Relaxed structures from a DFT study of one V atom on free-standing monolayer 1H-TaS2 with O in place of one S of the upper face

They can include metastable forms and reference structures, such as a clean host or a free molecule. Learned potentials proposed many of the starting structures, and made any amorphous part.

A slab (OS31Ta16V, net moment 3 μB), relaxed in rev-vdW-DF2:
49
Lattice="13.3021 0 0 -6.6511 11.52 0 0 0 17" pbc="T T F"
S -6.638 11.512 6.671
S 9.972 0.006 6.817
S 1.685 2.904 6.81
S 8.317 2.877 6.817
S 11.632 2.881 6.817
S -3.325 5.767 6.836
S -4.975 8.639 6.848
S -1.666 8.642 6.843
S 4.978 8.608 6.809
S -3.319 11.509 6.848
S -0.006 11.515 6.837
S 4.986 2.882 6.859
S 3.349 5.747 6.879
S 0.001 5.766 6.855
S 6.647 5.76 6.858
S 1.657 8.636 6.855
Ta 11.683 0.934 8.333
Ta 1.624 0.958 8.303
Ta 6.633 9.634 8.303
Ta 5.022 0.97 8.406
Ta 8.303 0.989 8.395
Ta 0.008 3.807 8.379
Ta 3.317 3.805 8.432
Ta 6.691 3.817 8.418
Ta 9.946 3.834 8.395
Ta -1.674 6.736 8.412
Ta 1.677 6.712 8.422
Ta 5.014 6.745 8.432
Ta 8.321 6.684 8.406
Ta -3.299 9.585 8.429
Ta -0.02 9.601 8.412
Ta 3.358 9.61 8.379
O 13.217 0.049 9.454
S 10.022 0.014 9.924
S 11.649 2.833 9.924
S 3.369 0.051 10.025
S 1.617 2.81 9.965
S 5.002 2.886 9.981
S 8.339 2.865 9.988
S -3.312 5.74 9.972
S -0.005 5.735 9.956
S 6.652 5.745 9.981
S 3.34 5.752 9.987
S -1.663 8.64 10.002
S 8.292 8.575 10.025
S 1.681 8.657 9.956
S 5.026 8.715 9.965
S 0.023 11.518 9.973
V -5.333 10.757 10.329

A slab (OS31Ta16V, net moment 2 μB), relaxed in rev-vdW-DF2:
49
Lattice="13.3021 0 0 -6.6511 11.52 0 0 0 17" pbc="T T F"
V 4.94 10.55 6.573
S 0.185 0.093 6.845
S 9.793 0.117 7.125
S -1.676 2.902 7.127
S 5.01 8.442 7.12
S -4.974 8.614 7.131
S 3.363 0.044 7.217
S 6.606 0.027 7.227
S 1.718 2.889 7.212
S 3.331 5.717 7.217
S 9.955 5.749 7.198
S 0.013 5.764 7.198
S 1.633 8.623 7.155
S -1.655 8.653 7.2
S 4.976 2.882 7.255
S 8.274 2.916 7.261
S 6.654 5.72 7.263
Ta 11.725 0.957 8.629
Ta 6.705 9.678 8.633
Ta 1.607 0.926 8.725
Ta 0 3.804 8.727
Ta -1.68 6.709 8.744
Ta -3.362 9.615 8.731
Ta 3.319 9.591 8.696
Ta 4.994 0.998 8.832
Ta 8.255 0.98 8.81
Ta 3.339 3.842 8.83
Ta 10.003 3.822 8.766
Ta 1.71 6.722 8.752
Ta 4.967 6.673 8.814
Ta 8.318 6.742 8.771
Ta 0.026 9.63 8.755
Ta 6.603 3.816 8.852
O 6.598 11.494 9.599
S 5.033 8.732 10.243
S 3.422 11.517 10.239
S 1.617 2.817 10.322
S 11.664 2.804 10.278
S 0.007 5.746 10.287
S 9.971 5.755 10.327
S 1.674 8.646 10.296
S -1.672 8.653 10.29
S 8.259 8.693 10.283
S -3.403 11.516 10.321
S 4.956 2.872 10.427
S 8.349 2.884 10.366
S 3.309 5.781 10.387
S 6.662 5.796 10.37
S 0.004 11.497 10.379

A slab (OS31Ta16V, net moment 2 μB), relaxed in rev-vdW-DF2:
49
Lattice="13.3021 0 0 -6.6511 11.52 0 0 0 17" pbc="T T F"
V -4.965 10.546 6.57
S 13.109 0.112 6.852
S 3.492 0.114 7.121
S 1.676 2.906 7.138
S 8.298 8.438 7.121
S 4.973 8.615 7.138
S 6.685 0.025 7.231
S 9.932 0.045 7.225
S 11.577 2.895 7.225
S 3.343 5.75 7.204
S 9.972 5.718 7.232
S -0.014 5.762 7.204
S -1.636 8.624 7.157
S 1.654 8.651 7.203
S 5.022 2.907 7.26
S 8.316 2.878 7.265
S 6.644 5.717 7.261
Ta 1.571 0.96 8.636
Ta 6.605 9.679 8.636
Ta 11.695 0.928 8.732
Ta 0.002 3.804 8.736
Ta -3.315 9.593 8.694
Ta 3.357 9.615 8.737
Ta 5.035 0.974 8.816
Ta 8.299 0.985 8.84
Ta 3.309 3.829 8.773
Ta 9.948 3.839 8.84
Ta -1.694 6.727 8.761
Ta 1.678 6.712 8.751
Ta 4.988 6.741 8.773
Ta 8.324 6.672 8.816
Ta -0.022 9.623 8.761
Ta 6.683 3.82 8.856
O -6.606 11.494 9.607
S -5.038 8.733 10.243
S -3.431 11.515 10.243
S -1.625 2.82 10.327
S 1.64 2.805 10.285
S -0.006 5.745 10.298
S 3.328 5.758 10.333
S -1.681 8.65 10.303
S 1.672 8.653 10.299
S 5.042 8.698 10.285
S 3.396 11.516 10.327
S 4.95 2.876 10.377
S 8.333 2.869 10.43
S -3.313 5.787 10.387
S 6.635 5.795 10.376
S -0.018 11.495 10.387

A slab (OS31Ta16V, net moment 2 μB), relaxed in rev-vdW-DF2:
49
Lattice="13.3021 0 0 -6.6511 11.52 0 0 0 17" pbc="T T F"
S 1.763 3.336 6.381
S -2.991 11.305 6.47
S 5.17 2.955 6.749
S 0.008 5.915 6.778
S 3.473 5.93 6.827
S -1.607 8.592 6.847
S 9.994 5.711 6.931
S 0.094 11.474 6.854
S 0.266 0.022 7.022
S 8.465 2.813 7.044
S 6.721 5.781 6.987
S 1.725 8.725 6.973
S 8.2 8.669 6.955
S 4.992 8.764 7.131
S 11.76 2.39 7.367
S 3.369 11.496 7.435
Ta 2.21 1.331 7.46
Ta 3.477 3.947 8.246
Ta 5.05 1.009 8.286
Ta 0.034 4.063 8.273
Ta -3.302 9.558 8.309
Ta 1.745 6.745 8.42
Ta 6.697 3.775 8.494
Ta -1.673 6.721 8.456
Ta 8.361 6.717 8.532
Ta -0.021 9.561 8.486
Ta 8.051 0.901 8.649
Ta 10.105 3.905 8.558
Ta 5.021 6.722 8.553
Ta 6.588 9.66 8.697
Ta 3.224 9.459 8.794
V 0.023 1.298 8.903
Ta 10.838 1.012 9.446
S 3.087 0.105 9.571
S 1.695 2.777 9.556
O 5.791 11.339 9.693
S 4.954 2.863 9.925
S 3.328 5.674 9.99
S 0.079 5.762 9.963
S -1.747 8.66 9.993
S 8.518 2.825 10.146
S 6.717 5.716 10.068
S -3.274 5.776 10.106
S 1.471 8.479 10.139
S -4.967 8.732 10.053
S -0.292 11.48 10.089
S 4.996 8.565 10.248
S -1.368 3.021 10.252
S 2.747 11.163 10.619

A slab (OS31Ta16V, net moment 2 μB), relaxed in rev-vdW-DF2:
49
Lattice="13.3021 0 0 -6.6511 11.52 0 0 0 17" pbc="T T F"
S -5.998 11.382 6.365
S -2.647 11.106 6.511
S 1.408 3.184 6.809
S 8.316 8.536 6.887
S 4.622 2.744 7.013
S -1.461 8.464 7.043
S 6.567 5.716 7.115
S 3.281 5.79 7.074
S 4.962 8.711 7.064
S 0.306 11.478 7.094
S 8.29 2.876 7.243
S 9.956 5.673 7.16
S -0.077 5.808 7.166
S 1.73 8.647 7.159
S 10.117 0.07 7.444
S 11.606 2.785 7.422
Ta 2.583 1.141 7.472
V 0.064 1.324 7.877
Ta -3.236 9.472 8.335
Ta 6.694 9.748 8.372
Ta 5.274 0.87 8.534
Ta 3.147 3.952 8.644
Ta 4.934 6.743 8.649
Ta 8.288 6.728 8.618
Ta 6.554 3.79 8.702
Ta -1.763 6.712 8.741
Ta 1.676 6.73 8.715
Ta 0.037 9.557 8.699
Ta -0.059 4.06 8.79
Ta 3.308 9.557 8.804
Ta 8.301 1.027 8.871
Ta 9.877 3.893 8.873
O 12.852 0.034 9.214
Ta 11.215 1.178 9.399
S 3.279 0.017 9.599
S 1.497 2.286 9.607
S -5.028 8.834 9.969
S 4.814 2.806 10.137
S 6.578 5.797 10.191
S -1.743 8.721 10.173
S 5.159 8.752 10.152
S 3.308 5.742 10.267
S 9.835 5.881 10.324
S 1.64 8.607 10.319
S -0.046 11.481 10.321
S 8.138 2.977 10.383
S -0.017 5.861 10.36
S -1.744 3.154 10.625
S 3.121 11.346 10.635

A slab (OS31Ta16V, net moment 2 μB), relaxed in rev-vdW-DF2:
49
Lattice="13.3021 0 0 -6.6511 11.52 0 0 0 17" pbc="T T F"
S -3.297 10.716 6.165
S 8.071 8.553 7.227
S 0.051 0.113 7.322
S -1.476 8.552 7.279
S 9.911 5.722 7.37
S 4.925 8.641 7.425
S 9.942 0.038 7.539
Ta 3.18 1.028 7.48
S 1.615 2.862 7.513
S 8.251 2.871 7.515
S 11.558 2.903 7.473
S -0.016 5.732 7.462
S 3.293 5.686 7.493
S 6.56 5.72 7.462
S 1.663 8.624 7.465
S 6.57 0.042 7.626
S 4.88 2.796 7.562
Ta -3.376 9.485 8.456
Ta -1.76 6.696 8.921
Ta 8.284 6.725 8.925
Ta 6.599 9.729 8.886
Ta 11.686 1.006 9.043
Ta -0.086 3.822 9.049
Ta 9.907 3.885 9.038
Ta 1.658 6.687 9.039
Ta 4.93 6.728 9.036
Ta 0.022 9.586 9.015
Ta 3.318 9.573 9.046
Ta 8.3 1.005 9.133
Ta 6.62 3.854 9.086
V 1.194 1.17 9.239
Ta 3.244 3.9 9.161
Ta 5.234 1.161 9.461
S 3.151 0.011 9.759
O 6.537 11.471 9.997
S -1.827 8.737 10.345
S -4.967 8.78 10.315
S -0.096 5.822 10.548
S 10.033 0.01 10.61
S 11.551 2.909 10.617
S 6.643 5.844 10.571
S 9.917 5.847 10.553
S 1.635 8.63 10.597
S 5.042 8.714 10.556
S 1.524 2.89 10.693
S 8.3 2.943 10.66
S 3.288 5.806 10.663
S 4.95 3.041 10.835
S 0.099 11.4 10.78

A slab (OS31Ta16V, net moment 2 μB), relaxed in rev-vdW-DF2:
49
Lattice="13.3021 0 0 -6.6511 11.52 0 0 0 17" pbc="T T F"
S 6.644 10.906 6.24
S -4.84 8.573 7.293
S 4.832 8.576 7.295
V -0.003 1.2 7.375
S 6.651 5.735 7.418
S 1.655 2.832 7.505
S 11.646 2.836 7.505
S 4.984 2.867 7.548
S 8.312 2.87 7.543
S -3.305 5.731 7.491
S -0.003 5.695 7.499
S 3.302 5.734 7.487
S -1.629 8.623 7.48
S 1.626 8.626 7.488
S 6.653 0.026 7.565
S 3.264 0.053 7.573
S 10.023 0.053 7.571
Ta 6.651 9.558 8.529
Ta 5.019 6.718 8.97
Ta 8.292 6.722 8.975
Ta -3.289 9.61 9
Ta 3.298 9.615 9.002
Ta 4.981 0.976 9.133
Ta 8.324 0.991 9.133
Ta 0.004 3.853 9.124
Ta 3.336 3.865 9.095
Ta 6.649 3.909 9.074
Ta 9.955 3.858 9.098
Ta -1.636 6.696 9.06
Ta 1.631 6.696 9.058
Ta -0.016 9.587 9.086
O 0.001 0.011 9.184
Ta 1.766 1.086 9.293
Ta 11.531 1.085 9.288
S 5.115 8.777 10.378
S 8.185 8.78 10.377
S 3.367 5.826 10.596
S 6.648 5.844 10.594
S 9.932 5.822 10.598
S -1.691 8.636 10.616
S 1.688 8.639 10.607
S 6.653 0.003 10.666
S 5.002 2.92 10.656
S 8.293 2.923 10.663
S -0.003 5.768 10.663
S -3.32 11.444 10.716
S 3.307 11.45 10.715
S -1.685 2.953 10.754
S 1.688 2.955 10.76

A slab (OS31Ta16V, net moment 0.5 μB), relaxed in rev-vdW-DF2:
49
Lattice="13.3021 0 0 -6.6511 11.52 0 0 0 17" pbc="T T F"
S -6.636 11.502 6.671
S -1.655 2.895 6.812
S 1.697 2.869 6.819
S 5.014 2.872 6.819
S 3.353 5.758 6.844
S -4.95 8.595 6.815
S 1.696 8.631 6.844
S -3.295 11.516 6.815
S 0.029 11.505 6.846
S 8.346 2.882 6.87
S 9.984 5.736 6.885
S 0.035 5.753 6.861
S 6.686 5.756 6.867
S -1.627 8.626 6.864
S 5.005 8.633 6.858
S 3.344 11.498 6.852
Ta 1.654 0.925 8.335
Ta 11.709 0.943 8.303
Ta 6.706 9.632 8.313
Ta 5.021 0.987 8.397
Ta 8.307 0.966 8.411
Ta 0.024 3.795 8.385
Ta 3.383 3.825 8.4
Ta 6.631 3.811 8.425
Ta 10.032 3.793 8.441
Ta -1.644 6.695 8.429
Ta 1.706 6.731 8.419
Ta 5.012 6.673 8.412
Ta 8.331 6.737 8.441
Ta -3.33 9.603 8.381
Ta 0.058 9.589 8.416
Ta 3.327 9.573 8.432
O 0.113 0.038 9.456
S 3.308 0.004 9.929
S 1.68 2.82 9.931
S 9.952 0.043 10.024
S -1.582 2.791 9.975
S 4.992 2.858 9.995
S 8.33 2.883 9.982
S -3.31 5.741 9.997
S 0.039 5.722 9.963
S 3.34 5.732 9.978
S 6.68 5.74 9.987
S -1.653 8.647 9.957
S 1.694 8.631 10.012
S 5.045 8.577 10.028
S -4.995 8.706 9.973
S -0.001 11.508 9.971
V 5.347 10.761 10.329

A slab (OS31Ta16V, net moment 3 μB), relaxed in rev-vdW-DF2:
49
Lattice="13.3021 0 0 -6.6511 11.52 0 0 0 17" pbc="T T F"
S 0.015 0.044 6.671
S 6.679 0.047 6.843
S 3.355 0.057 6.814
S 1.697 2.929 6.816
S 5.011 2.934 6.817
S -1.655 2.956 6.807
S 3.353 5.819 6.84
S -4.951 8.658 6.811
S 1.696 8.694 6.842
S 9.994 0.04 6.85
S 8.345 2.944 6.865
S -3.318 5.797 6.879
S 0.035 5.816 6.859
S 6.684 5.818 6.864
S -1.626 8.688 6.859
S 5.006 8.694 6.854
Ta 1.651 0.985 8.333
Ta 11.708 1.008 8.299
Ta 6.707 9.691 8.311
Ta 5.021 1.048 8.394
Ta 8.306 1.029 8.407
Ta 0.025 3.856 8.382
Ta 3.379 3.888 8.398
Ta 6.63 3.872 8.42
Ta 10.03 3.854 8.435
Ta 5.009 6.738 8.409
Ta -1.648 6.757 8.425
Ta 1.71 6.792 8.415
Ta 8.332 6.8 8.436
Ta 3.333 9.634 8.43
Ta -3.329 9.662 8.378
Ta 0.058 9.652 8.413
O 0.11 0.097 9.455
S 3.307 0.065 9.926
S 1.679 2.882 9.929
S 6.65 0.051 9.968
S 9.95 0.108 10.02
S -1.584 2.856 9.97
S 4.99 2.92 9.991
S 8.329 2.946 9.977
S -3.31 5.802 9.993
S 0.038 5.785 9.958
S 3.34 5.792 9.977
S 6.68 5.801 9.981
S 5.049 8.636 10.028
S -1.651 8.708 9.954
S 1.694 8.693 10.007
S -4.994 8.766 9.969
V 5.343 10.822 10.329

A slab (OS31Ta16V, net moment 2 μB), relaxed in rev-vdW-DF2:
49
Lattice="13.3021 0 0 -6.6511 11.52 0 0 0 17" pbc="T T F"
S -3.215 10.996 6.218
S 6.766 11.208 6.28
S 1.592 3.046 6.924
S 8.229 8.47 6.921
S -1.458 8.576 7.116
S 9.966 5.649 7.217
S 3.312 5.749 7.224
S -0.032 5.773 7.203
S 4.857 8.654 7.158
S 6.57 5.68 7.259
S 1.654 8.699 7.283
S 11.711 2.707 7.428
S 8.268 2.85 7.433
S 4.82 2.68 7.519
S 6.579 0.085 7.613
S 9.975 0.074 7.551
Ta 2.942 1.099 7.698
V 0.247 1.203 7.747
Ta -3.331 9.465 8.3
Ta 6.637 9.716 8.389
Ta 8.309 6.721 8.695
Ta 0.007 3.999 8.83
Ta -1.726 6.692 8.756
Ta 1.644 6.729 8.794
Ta 4.949 6.728 8.794
Ta 9.956 3.875 8.936
Ta 3.183 4.009 8.878
Ta 0.032 9.562 8.91
Ta 3.276 9.566 8.909
Ta 6.601 3.873 8.952
Ta 8.294 1.07 9.107
O 12.96 0.032 9.206
Ta 11.33 1.142 9.37
Ta 5.348 1.187 9.538
S -3.287 11.439 9.73
S 1.554 2.304 9.774
S -5.042 8.842 10.001
S -1.833 8.698 10.208
S 5.155 8.784 10.23
S -0.028 5.828 10.391
S 3.27 5.838 10.422
S -3.39 5.875 10.369
S 6.646 5.901 10.362
S 1.649 8.577 10.455
S 8.283 3.029 10.571
S -1.654 3.098 10.644
S 4.876 3.154 10.707
S 3.25 11.377 10.717
S 0.13 11.348 10.782

A slab (OS31Ta16V, net moment 2 μB), relaxed in rev-vdW-DF2:
49
Lattice="13.3021 0 0 -6.6511 11.52 0 0 0 17" pbc="T T F"
V -0.018 1.949 6.574
S 6.664 11.296 6.844
S 1.843 2.945 7.119
S 11.446 2.968 7.126
S -3.296 11.507 7.13
S 3.301 11.508 7.126
S 6.65 0.01 7.197
S -0.001 5.78 7.153
S 3.365 5.762 7.216
S 9.931 5.771 7.227
S -1.67 8.612 7.199
S 1.666 8.613 7.196
S 5.007 8.573 7.211
S 8.296 8.571 7.215
S 5.023 2.883 7.262
S 8.263 2.884 7.261
S 6.643 5.755 7.253
Ta 1.623 0.859 8.632
Ta 11.687 0.873 8.629
Ta 0.005 3.837 8.695
Ta -3.356 9.61 8.73
Ta 0.002 9.606 8.743
Ta 3.357 9.604 8.725
Ta 6.654 9.65 8.723
Ta 4.971 0.932 8.77
Ta 8.343 0.932 8.765
Ta 3.355 3.867 8.812
Ta 9.931 3.867 8.811
Ta -1.675 6.67 8.754
Ta 1.684 6.665 8.751
Ta 4.993 6.693 8.828
Ta 8.284 6.682 8.83
Ta 6.647 3.879 8.851
O -0.003 0.042 9.598
S 1.605 2.78 10.242
S 11.69 2.785 10.239
S 3.252 0.007 10.282
S 10.055 0.004 10.277
S 0.001 5.733 10.296
S -1.678 8.628 10.289
S 1.679 8.628 10.286
S 5.02 8.697 10.32
S 8.28 8.695 10.32
S 0.002 11.514 10.325
S 4.962 2.839 10.369
S 8.327 2.834 10.365
S 3.299 5.749 10.385
S -3.304 5.755 10.378
S 6.641 5.778 10.426
